PBEsol ΔSCF on r2SCAN+rVV10 geometries run on bare Cu(111), surface Cu atom (bonded to 9 Cu, and to N of the adsorbate; 0.1 Å above the adsorbate-free surface's top heavy atom; one of 2 alike) beside intact adsorbed benzotriazole, coverage 1.14 per nm² (remark: its lab check passed, but had no case like this) finished: Cu 2p3/2 binding energy (referenced to the Fermi level, calibrated to one measured line) = 932.65 eV, Cu 2p3/2 binding energy shift relative to the substrate peak = -0.16 eV